DFT results

W5Si3 (pentatungsten trisilicide) (I4/mcm, no. 140), Si_W–V_W defect complex by r2SCAN + transition-state theory with r2SCAN vibrations (remark: this method missed its lab check on diffusion in compounds; a lower path may exist; an unusually large prefactor, for which the harmonic approximation is untested) -> lg D of the migrating defect in the [001] direction (c axis), D in cm² s⁻¹, 300 °C -29.2
quartz (silicon dioxide) (P3_221, no. 154), Ge_Si–C_O pair, charge -2, atom: Si with 3 O at 1.63 to 1.65 Å and 1 C at 1.79 Å, part of the defect by r²SCAN -> Si Bader charge q (ground state) 3.15 e, change in Si Bader charge relative to the perfect crystal -0.11 e
isolated neutral Sr–Pb atom pair, lowest-energy state found, with respect to the isolated atoms by scalar-relativistic PBE0 (remark: not checked against measurements) -> interatomic potential energy U(r) at r = 0.35 Å 10551.6 eV, interatomic potential energy U(r) at r = 0.4 Å 7281.9 eV, interatomic potential energy U(r) at r = 0.45 Å 5112.0 eV, interatomic potential energy U(r) at r = 0.5 Å 3652.9 eV, interatomic potential energy U(r) at r = 0.6 Å 2006.2 eV, interatomic potential energy U(r) at r = 0.7 Å 1184.4 eV
a-InGaZnO (In:Ga:Zn = 3:1:1), In atom (bonded to 5 O; 3.18 Å from the defect) at an O vacancy holding one H (charge +1; as H on metal; the missing O was bonded to 1 In and 3 Zn; nearest metals Zn at 2.0 Å, Zn at 2.1 Å, Zn at 2.4 Å, In at 2.5 Å and In at 3.0 Å) by r²SCAN (remark: not checked against measurements; a learned potential made the glass; without the cell's charged background, about 0.2 eV higher per unit of positive charge; with the core hole its sign may differ) -> initial-state In 1s core-level shift (CLS) from the mean In binding energy in the defect-free film 0.15 eV, ΔEB(In 1s, initial state) with respect to the same site in the defect-free cell -0.01 eV
GaN (gallium(III) nitride), H_i–Va_N pair, q = 0 by r²SCAN (remark: such values missed their lab check, which had only other elements) -> initial-state Ga 2p BE shift vs. the perfect crystal (avg. of 2 atoms, 1.8 Å from defect center) 0.52 eV, initial-state Ga 2p BE shift vs. the perfect crystal (avg. of 2 atoms, 2.2 Å from defect center) 0.01 eV, ΔEB(Ga 2p) w.r.t. perfect bulk (initial-state approx., 1 atom, 2.9 Å from defect center) 0.06 eV, ΔEB(Ga 2p) w.r.t. perfect bulk (initial-state approx., 1 atom, 3.2 Å from defect center) 0.05 eV, ΔEB(Ga 2p) w.r.t. perfect bulk (initial-state approx., 1 atom, 5.5 Å from defect center) -0.14 eV
gas-phase dissociative electron attachment e⁻ + GaH2Ph → GaHPh⁻ + H by PBE0-D3(BJ)//ωB97X-D3(BJ) (remark: not checked against measurements) -> thermochemical reaction threshold ΔE(0 K) 2.06 eV
Ru (ruthenium metal) (P6_3/mmc, no. 194) by r²SCAN -> a 2.704 Å, c-axis length 4.263 Å
the gas-phase reaction BCl3(OMe2) → BCl3 + Me2O by a collision-limit estimate on CCSD(T)//PBE0-D3(BJ) (remark: not checked against measurements) -> log10 of the upper limit to the high-pressure-limit rate constant (s⁻¹) at 200 °C 12.1
gaseous RuOF4, p = 10 Pa, p(N2) = 100 Pa by ωB97M(2)//PBE0-D3(BJ) (remark: not checked against measurements) -> log10 of the thermodynamic equilibrium fraction of formula units found as monomers at T = 100 °C 0.0, log10 of the thermodynamic equilibrium fraction of formula units found as monomers at T = 200 °C 0.0, log10 of the thermodynamic equilibrium fraction of formula units found as monomers at T = 300 °C 0.0, log10 of the thermodynamic equilibrium fraction of formula units found as monomers at T = 400 °C 0.0
aqueous species Ni(C3H3O4)(H2O)4⁺, octahedral, triplet, ligand bound by 2 carboxyl O, protonated at carboxyl O; ligand, in any protonation state: malonate by ωB97M-V/SMD//B3LYP-D4 with no outer waters -> Ni IAO atomic charge 1.40 e, intrinsic atomic orbital charge on the malonate ligand -0.77 e, mean IAO fragment charge per aquo ligand 0.09 e, IAO partial charge of the most positively charged hydrogen atom 0.439 e, spin population on Ni 1.78
elementary step CO2* → CO* + O* at the Al/Sc-terminated (111) surface of Al3Sc by RPBE//rev-vdW-DF2 -> Ea from the adsorbed reactant 0.06 eV, apparent activation energy relative to the gas-phase reactant -0.13 eV
amorphous InGaO_x (In/Ga = 1/5), O atom (neighbours Ga at 1.84 Å (which has 4 O), Ga at 1.86 Å (4 O), In at 2.13 Å (5 O); 5.37 Å from the defect) at an O vacancy holding one H (charge 0; as H on metal; the missing O was bonded to 3 Ga; nearest metals Ga at 1.7 Å, Ga at 1.8 Å, Ga at 2.2 Å, Ga at 3.4 Å and Ga at 3.5 Å) by HSE06 on r2SCAN geometries (remark: not checked against measurements; a learned potential made the glass; it may ionize in a larger cell; this form is never the stable one in HSE06) -> isotropic ¹⁷O hyperfine constant a_iso -130 MHz, smallest-magnitude principal component of the oxygen-17 hyperfine interaction -121 MHz, intermediate-magnitude principal component of the oxygen-17 hyperfine interaction -121 MHz, ¹⁷O hyperfine principal value (largest in magnitude) -149 MHz
unmodified copper (100), ordered monolayer of the phosphonic acid C6H7O3P (R-PO(OH)2 → RPO3* + H2, R = phenyl), Γ = 5.26 molecules nm⁻², 2/cell by BEEF-vdW on rev-vdW-DF2 geometries (remark: this kind of calculation missed its lab check; such changes were mostly too negative) -> coating-induced work function change 0.13 eV
H2O adsorbed on an amorphous Si3N4 surface carrying 4.3 NH2 and 4.3 NH groups per nm², molecularly adsorbed at 0.86 per nm² by CCSD(T)-corrected RPA+rSE//r2SCAN+rVV10 (remark: not checked against measurements; one small patch, and a learned potential made the glass; the surface is metastable, as it has a lower form) -> Ead (negative values indicate attraction to the surface) -0.68 eV
low-density a-InGaZnO4 (ρ = 4.75 g/cm³), O atom (bonded to 2 Ga and 1 Zn at 1.83 to 2.06 Å), pristine structure from quench run 5 by LAK on r2SCAN geometries (remark: such values missed their lab check; a learned potential made the glass) -> ¹⁷O QCC (C_Q) 4.96 MHz
HfN (Fm-3m), Ag on N's site, rich limits set by the pure elements or spontaneous vacancies, ignoring other compounds by PBEsol on r2SCAN geometries (remark: not checked against measurements) -> heat of solution of bulk silver at the Hf-rich limit 5.29 eV, heat of solution of bulk silver at the N-rich limit 7.19 eV
Ni at the Σ3 (111) symmetric tilt boundary about [1-10] in bcc Mo, substitutional at Mo site, 1.45 solute atoms/nm² by r²SCAN -> closest Ni-Mo approach 2.40 Å, net Bader charge of the Ni solute atom -0.77 e, Δδn (normal expansion, relative to clean GB) -0.12 Å
acid hydrolysis of the Si–N bond in the silicon nitride cluster model Si(OH)3-NH2 by H3O⁺ in aqueous solution, 1 further explicit water, etchant at 1 mol/L, associative path by PBE0-D3(BJ)/SMD//B3LYP-D4 (remark: this method missed its lab check; the change with temperature is unreliable; with so few waters the separated reactants lie too high, so the etchant seems too reactive; ωB97M-V's Si-N barriers are far below those from measured etch rates) -> per-bond log10 TST rate (rate in s⁻¹) for 1 M etchant at T = 80 °C 6.8, per-bond log10 TST rate (rate in s⁻¹) for 1 M etchant at T = 160 °C 8.0
gas-phase reaction HCl + Si(NH2)(OSiH3)3 → NH3 + SiCl(OSiH3)3, second reactant: a molecular model of an amino group on oxide; surface modeled: silicon oxynitride by transition-state theory with Eckart tunneling on PW6B95-D3(BJ)//ωB97X-D3(BJ) (remark: not checked against measurements; overstated, as the saddle lies below the reactants) -> log10 rate constant (cm3 molecule-1 s-1, 100 °C, high-P limit) -15.4, log10 rate constant (cm3 molecule-1 s-1, 200 °C, high-P limit) -15.3, log10 rate constant (cm3 molecule-1 s-1, 300 °C, high-P limit) -15.1, log10 rate constant (cm3 molecule-1 s-1, 400 °C, high-P limit) -15.0
amorphous Ga2O3, O atom (neighbours Ga at 1.85 Å (which has 4 O), Ga at 1.94 Å (4 O), Ga at 1.99 Å (5 O)), pristine, quenched model 3, 1 eV broadening, energies calibrated against the measured ZnO peak by LAK with a full core hole on r2SCAN geometries (remark: such values missed their lab check; a learned potential made the glass) -> oxygen K-edge XAS onset (0.25 Mb cross-section threshold) 532.92 eV, O K-edge XAS centroid (528–548 eV) 538.65 eV, O K-edge NEXAFS peak position (1st of 2) 534.9 eV, position of the 2nd of 2 oxygen K-edge absorption peaks 537.4 eV
scandium on Al sites in the Al3Sc(111) / Ta-terminated WC-type TaN(0001) coincidence interface, interface supercell with 1:4 surface cells, twist 0°, TaN strain components -1.6% and -1.6%, 1 antisite atom per 0.87 nm² by RPBE (remark: the same calculation in r2SCAN missed its lab check; an idealized interface, with no sites tried inside the TaN; the conductor would break within itself first) -> Rice–Wang cohesion change ΔW_sep per antisite atom on the Al3Sc fracture surface (negative means embrittling, positive means strengthening) -0.59 eV
a parallel bilayer of MoSe2 midway between AbA BcB and AbA CaC stacking, at -4% biaxial strain, sites lettered from the bottom, anions in capitals by optB86b-vdW (remark: not checked against measurements; sensitive to the choice of valence shells) -> relative stacking energy (AbA BcB set to zero) 13.60 meV per unit cell, interlayer distance between facing atomic planes 3.356 Å
SiH3(NMe2) adsorbed on bare GaAs(110), coverage 0.74 per nm², intact by r2SCAN+rVV10 -> sum of the net atomic Bader charges over the adsorbate 0.06 e, adsorption-induced vacuum level shift -0.78 eV
bare TiN(100), reaction [CHO2]* + MoCl5 → Cl* + [CHO2]MoCl4* at a full inhibitor layer of HCOOH (bound by HCOOH → CHO2* + ½ H2; 5.6 per nm²), 1.78 nm² cell, gas at 10 Pa by transition-state theory on r2SCAN+rVV10 (remark: not checked against measurements; each molecule is taken to wait as the bound ion; from a constrained structure, not a true saddle; its electronic state is in doubt; the adsorbed precursor is ionized, so this holds only at about one per cell; the product can fall back, so it assumes a further step that takes 1 s; with estimated vibrations) -> log10 of the net rate per site in s⁻¹ at 250 °C, ignoring competing reactions -1.6, log10 of the net rate per site in s⁻¹ at 400 °C, ignoring competing reactions -3.7, log10 of the net rate per site in s⁻¹ at 550 °C, ignoring competing reactions -5.7